Calculated properties

WTe<sub>2</sub>, S<sub>Te</sub> defect in a sheet, 1 in 24 by HSE06 (remark: doubtful) -> ionization potential 5.13 eV
SnSi3C2Ge2 [Fmm2], (110) surface, 4.9 Å film by r2SCAN -> ionization potential 4.85 eV
Ag<sub>2</sub>CdGeSe<sub>3</sub>Te [Cm], (010) facet, 16.8 Å film by HISS -> ionization potential 6.39 eV
CaZn<sub>2</sub>Sb<sub>2</sub> [Amm2], (110) facet, 12.2 Å film by LDA (remark: doubtful: the cells may differ in a second way, such as a distortion that only some of them made, so their differences needn't come from the stated change) -> ionization potential 4.38 eV